Ta5CuS (F-43m) / DFT-r2SCAN / Ta 5d PDOS per atom integrated over occupied states: 4.1 / centroid of the occupied Ta 5d PDOS (EF = 0): -2.36 eV / Cu 3d PDOS per atom integrated over occupied states: 9.6 / centroid of the occupied Cu 3d PDOS (EF = 0): -3.56 eV / S 3p PDOS per atom integrated over occupied states: 4.3 / centroid of the occupied S 3p PDOS (EF = 0): -6.91 eV
Ag1 I6 K1 Te1 (P312) / r2SCAN+rVV10 / K 3p PDOS per atom integrated over occupied states: 6.0 / occupied K 3p band center relative to the valence band maximum: -13.32 eV / Ag 4d PDOS per atom integrated over occupied states: 9.9 / occupied Ag 4d band center relative to the valence band maximum: -2.56 eV / Te 5s PDOS per atom integrated over occupied states: 2.0 / occupied Te 5s band center relative to the valence band maximum: -11.82 eV
Cs2 Ga9 K1 (I4̄m2) / DFT-r2SCAN / Ga 4p PDOS per atom integrated over occupied states: 2.2 / occupied Ga 4p band center relative to the valence band maximum: -3.02 eV
ordered PbZr₀.₈Ti₀.₂O₃ (Cm) / DFT-r2SCAN / Pb 6s PDOS per atom integrated over occupied states: 1.8 / occupied Pb 6s band center relative to the valence band maximum: -5.47 eV / Pb 6p PDOS per atom integrated over occupied states: 0.9 / occupied Pb 6p band center relative to the valence band maximum: -2.84 eV / Zr 4d PDOS per atom integrated over occupied states: 1.8 / occupied Zr 4d band center relative to the valence band maximum: -3.23 eV
As1 Mn2 Pd9 (P4/mmm) / DFT-r2SCAN / Mn 3d PDOS per atom integrated over occupied states: 5.4 / centroid of the occupied Mn 3d PDOS (EF = 0): -2.93 eV / Pd 4d PDOS per atom integrated over occupied states: 9.3 / centroid of the occupied Pd 4d PDOS (EF = 0): -2.75 eV / As 4s PDOS per atom integrated over occupied states: 1.7 / centroid of the occupied As 4s PDOS (EF = 0): -11.27 eV
Ca2 N1 Ni1 Pd1 (P4/mmm) / DFT-r2SCAN / Ni 3d PDOS per atom integrated over occupied states: 8.7 / centroid of the occupied Ni 3d PDOS (EF = 0): -2.27 eV / Pd 4d PDOS per atom integrated over occupied states: 9.7 / centroid of the occupied Pd 4d PDOS (EF = 0): -2.40 eV / N 2p PDOS per atom integrated over occupied states: 4.6 / centroid of the occupied N 2p PDOS (EF = 0): -4.21 eV
Pd1 Pt1 Y2 (P2₁/m) / DFT-r2SCAN / Y 4d PDOS per atom integrated over occupied states: 1.9 / centroid of the occupied Y 4d PDOS (EF = 0): -2.49 eV / Pd 4d PDOS per atom integrated over occupied states: 9.3 / centroid of the occupied Pd 4d PDOS (EF = 0): -3.32 eV / Pt 5d PDOS per atom integrated over occupied states: 9.0 / centroid of the occupied Pt 5d PDOS (EF = 0): -3.52 eV
Sn3AsS6 (P21/m) / r2SCAN+rVV10 / S 3p PDOS per atom integrated over occupied states: 4.5 / centroid of the occupied S 3p PDOS (EF = 0): -3.48 eV
AgGa11Sn (C2/m) / DFT-r2SCAN / Ag 4d PDOS per atom integrated over occupied states: 9.7 / centroid of the occupied Ag 4d PDOS (EF = 0): -5.59 eV / Ga 4s PDOS per atom integrated over occupied states: 1.2 / centroid of the occupied Ga 4s PDOS (EF = 0): -5.53 eV / Ga 4p PDOS per atom integrated over occupied states: 1.9 / centroid of the occupied Ga 4p PDOS (EF = 0): -4.16 eV
N2 Ta1 Y1 (Pnma) / DFT-r2SCAN / Y 4d PDOS per atom integrated over occupied states: 1.7 / centroid of the occupied Y 4d PDOS (EF = 0): -3.90 eV / Ta 5d PDOS per atom integrated over occupied states: 3.2 / centroid of the occupied Ta 5d PDOS (EF = 0): -3.93 eV / N 2p PDOS per atom integrated over occupied states: 4.1 / centroid of the occupied N 2p PDOS (EF = 0): -4.80 eV
Ba1 Ga2 Mg1 Pt1 (Imm2) / DFT-r2SCAN / Ga 4p PDOS per atom integrated over occupied states: 2.6 / centroid of the occupied Ga 4p PDOS (EF = 0): -2.38 eV
BaAu2Zn2 (P4/nmm) / DFT-r2SCAN / Ba 5p PDOS per atom integrated over occupied states: 6.0 / centroid of the occupied Ba 5p PDOS (EF = 0): -13.80 eV / Au 5d PDOS per atom integrated over occupied states: 9.8 / centroid of the occupied Au 5d PDOS (EF = 0): -4.71 eV / Zn 3d PDOS per atom integrated over occupied states: 10 / centroid of the occupied Zn 3d PDOS (EF = 0): -7.51 eV
RbK3Te2 (P-4m2) / r2SCAN+rVV10 / Rb 4p PDOS per atom integrated over occupied states: 6.0 / occupied Rb 4p band center relative to the valence band maximum: -10.69 eV / K 3p PDOS per atom integrated over occupied states: 6.0 / occupied K 3p band center relative to the valence band maximum: -13.52 eV / Te 5s PDOS per atom integrated over occupied states: 1.8 / occupied Te 5s band center relative to the valence band maximum: -8.67 eV
Co5 Sc1 (F4̄3m) / DFT-r2SCAN / Sc 3d PDOS per atom integrated over occupied states: 2.1 / centroid of the occupied Sc 3d PDOS (EF = 0): -2.47 eV / Co 3d PDOS per atom integrated over occupied states: 7.8 / centroid of the occupied Co 3d PDOS (EF = 0): -2.84 eV
Al2 Au1 La1 Rh1 (P4/nmm) / DFT-r2SCAN / Au 5d PDOS per atom integrated over occupied states: 9.5 / centroid of the occupied Au 5d PDOS (EF = 0): -5.54 eV / Al 3p PDOS per atom integrated over occupied states: 2.1 / centroid of the occupied Al 3p PDOS (EF = 0): -2.98 eV
ordered ZrGe₀.₂₅Si₀.₇₅ (Pm) / DFT-r2SCAN / Zr 4d PDOS per atom integrated over occupied states: 3.2 / centroid of the occupied Zr 4d PDOS (EF = 0): -2.36 eV / Ge 4s PDOS per atom integrated over occupied states: 1.3 / centroid of the occupied Ge 4s PDOS (EF = 0): -9.66 eV / Ge 4p PDOS per atom integrated over occupied states: 2.9 / centroid of the occupied Ge 4p PDOS (EF = 0): -3.75 eV
Bi2 Ge1 La6 Te3 (C2/m) / r2SCAN+rVV10 / La 5d PDOS per atom integrated over occupied states: 2.0 / La 4f PDOS per atom integrated over occupied states: 0.2 / centroid of the occupied La 4f PDOS (EF = 0): -1.93 eV / Ge 4s PDOS per atom integrated over occupied states: 1.4 / centroid of the occupied Ge 4s PDOS (EF = 0): -7.69 eV / Ge 4p PDOS per atom integrated over occupied states: 3.1
La1 Pd1 Si1 (P2₁/c) / DFT-r2SCAN / La 5d PDOS per atom integrated over occupied states: 2.1 / centroid of the occupied La 5d PDOS (EF = 0): -2.50 eV / La 4f PDOS per atom integrated over occupied states: 0.2 / centroid of the occupied La 4f PDOS (EF = 0): -1.95 eV / Pd 4d PDOS per atom integrated over occupied states: 9.2 / centroid of the occupied Pd 4d PDOS (EF = 0): -3.62 eV
K2 Mg1 O10 P2 W1 (P1) / DFT-r2SCAN / O 2p PDOS per atom integrated over occupied states: 5.0 / occupied O 2p band center relative to the valence band maximum: -2.58 eV
ordered K₀.₂Na₀.₈Cl (R3̄m) / DFT-r2SCAN / K 3p PDOS per atom integrated over occupied states: 6.0 / occupied K 3p band center relative to the valence band maximum: -11.13 eV / Cl 3p PDOS per atom integrated over occupied states: 5.8 / occupied Cl 3p band center relative to the valence band maximum: -0.74 eV
Au4 Ca3 Sr2 (P2₁/c) / DFT-r2SCAN / Au 5d PDOS per atom integrated over occupied states: 9.9 / centroid of the occupied Au 5d PDOS (EF = 0): -4.81 eV
C₂H₁₀F₄MoN₂O₂ (P1̄) / r2SCAN+U+rVV10 / C 2p PDOS per atom integrated over occupied states: 2.9 / occupied C 2p band center relative to the valence band maximum: -3.99 eV / O 2p PDOS per atom integrated over occupied states: 4.6 / occupied O 2p band center relative to the valence band maximum: -1.39 eV / F 2p PDOS per atom integrated over occupied states: 5.6 / occupied F 2p band center relative to the valence band maximum: -2.35 eV
Bi1 Mo1 O6 Pa1 (P3̄1c) / DFT-r2SCAN / Bi 6s PDOS per atom integrated over occupied states: 1.8 / occupied Bi 6s band center relative to the valence band maximum: -9.86 eV / Bi 6p PDOS per atom integrated over occupied states: 1.2 / occupied Bi 6p band center relative to the valence band maximum: -5.63 eV / Pa 6d PDOS per atom integrated over occupied states: 1.6 / occupied Pa 6d band center relative to the valence band maximum: -5.42 eV
Pd2BiAs (R-3m) / DFT-r2SCAN / As 4s PDOS per atom integrated over occupied states: 1.7 / centroid of the occupied As 4s PDOS (EF = 0): -11.52 eV / As 4p PDOS per atom integrated over occupied states: 3.4 / centroid of the occupied As 4p PDOS (EF = 0): -4.34 eV